DFT results

DFT (LDA) run on hexagonal PbC in P63/mmc finished: volume = 16.1 Å³ per atom
optB88-vdW run on tetragonal Si2CGe in P-4m2 finished: volume = 15.5 Å³ per atom